formula, symmetry, method, theoretical energy band gap [eV]
Mo₂TcB₂, Cmmm, r2SCAN, 0.00
nitrogen dioxide (NO₂), R3̄, HSE06, 2.64